First-principles data

[PBE] rhombohedral ordered NaTa0.5Nb0.5O3 (R-3), -2% uniaxial strain along [0001]: strain energy = 3.447 meV atom⁻¹, uniaxial stress (+ tensile, − compressive) = -4.224 GPa
[PBEsol] trigonal ordered Cd0.125Zn0.875S0.75Te0.25 (P3m1), +1% biaxial strain in the (11-20) plane: strain energy = 1.444 meV atom⁻¹, avg. in-plane stress (+ = tension) = 1.135 GPa
[GFN1-xTB (tight binding)] SnSiGe2 (P-4m2), -1% biaxial strain in the (001) plane: strain energy = 1.353 meV atom⁻¹, avg. in-plane stress (+ = tension) = -0.826 GPa
[PBEsol] rhombohedral CoV2RuO6 (R3), -1% biaxial strain in the (0001) plane (remark: doubtful): strain energy = 1.247 meV atom⁻¹, avg. in-plane stress (+ = tension) = -1.947 GPa
[PBE] Ga5AlAs6 (C222), +1% biaxial strain in the (001) plane: strain energy = 1.509 meV atom⁻¹, avg. in-plane stress (+ = tension) = 1.023 GPa
[MACE-MPA-0+D3(BJ) (machine-learned potential)] trigonal MgZn5O6 (P3m1), +0.8% biaxial strain in the (10-10) plane: strain energy = 0.867 meV atom⁻¹, avg. in-plane stress (+ = tension) = 1.433 GPa
[PET-OMat-S (machine-learned potential)] tetragonal LiCuZr4Sb6 (I-42m), -2% uniaxial strain along [110]: strain energy = 1.687 meV atom⁻¹, uniaxial stress (+ tensile, − compressive) = -1.187 GPa
[MACE-MPA-0 (machine-learned potential)] tetragonal Re3Ir (I4/mmm), +2% biaxial strain in the (001) plane: strain energy = 20.92 meV atom⁻¹, avg. in-plane stress (+ = tension) = 10.98 GPa